{"formula": "a shorted capacitor of polar (Pca21) Hf0.5Zr0.5O2 (001) between RuAl(110) electrodes", "case": "8 cation planes thick, ordered alloy, CsCl-type RuAl strained to fit the film, abrupt single-domain model, polarization counted from cubic fluorite, with 1/2 O removed and 1/2 N added for each outermost cation at its top interface, polarized away from the top interface, at the interface that the polarization points toward", "xc": "r2SCAN+rVV10", "remark": "not checked against measurements; the film reconstructed here", "areal density of contacts from the film's Zr to the electrode's Al [per nm²]": 6.3, "shortest length of contacts from the film's Zr to the electrode's Al [Å]": 2.79, "mean length of contacts from the film's Zr to the electrode's Al [Å]": 3.04, "areal density of contacts from the film's Hf to the electrode's Al [per nm²]": 6.3, "shortest length of contacts from the film's Hf to the electrode's Al [Å]": 2.82, "mean length of contacts from the film's Hf to the electrode's Al [Å]": 3.18}